Computed values

## Ca2PdNiZn [Imm2], +3% biaxial strain in the (001) plane
DFT-PBEsol results
electronic DOS in a window of about ±0.2 eV centered on the Fermi energy: 0.490 states/eV per atom
strain-induced change in total energy: 10.76 meV/atom
average in-plane stress (σ_xx + σ_yy)/2 (tensile > 0): 2.899 GPa

## L12 VRh3, uniaxial strain ε = -0.75% along [111]
HSE12 results
frequency of the lowest Γ-point optical mode (negative values denote imaginary frequencies): 122.0 cm⁻¹

## Sr2F2ClBr [P4mm]
WC results
remark: doubtful
orientationally averaged effective hole mass (harmonic average): 1.493 mₑ

## Mo2RhCu [Pmmm]
DFT (LDA) results
remark: doubtful: it includes the strain energy of another functional's geometry
formation enthalpy: 0.0 eV atom⁻¹

## Co2 Ge2 La1 Zr1 [P-3m1, No. 164]
DFT (r2SCAN) results
average volume per atom: 18 Å3/atom

## Ca1 P4 Pt2 [I4/mmm, No. 139]
DFT-PBEsol results
remark: without LO-TO splitting
highest phonon wavenumber at q = 0 (without LO–TO splitting): 565 cm⁻¹

## half-Heusler MgPtSb [F-43m, No. 216], biaxially strained by -0.5% in the (110) plane
DFT (r2SCAN) results
frequency of the lowest Γ-point optical mode (negative values denote imaginary frequencies): 134.4 cm⁻¹

## Al1 Ga1 Te3 [Cc, No. 9], biaxially strained by +2% in the (100) plane
PET-OMat-S (machine-learned potential) results
average volume per atom: 34 Å3/atom

## Cd1 Mg2 Se6 Zn3 [P1, No. 1]
DFT (r2SCAN) results
bulk modulus: 57 GPa

## Hf2TiSe6 [P-3m1]
r²SCAN+D3(BJ) results
remark: without LO-TO splitting
highest phonon wavenumber at q = 0 (without LO–TO splitting): 281 cm⁻¹

## KLa2NbO6 [C2/m], +2% biaxial strain in the (001) plane
HSEsol results
computed lowest direct bandgap: 5.264 eV
strain-induced change in total energy: 7.779 meV/atom
average in-plane stress (σ_xx + σ_yy)/2 (tensile > 0): 3.924 GPa

## Cd1 Na1 Rb1 S4 Sn1 [I-4, No. 82]
MS0 results
orientationally averaged effective hole mass (harmonic average): 1.178 mₑ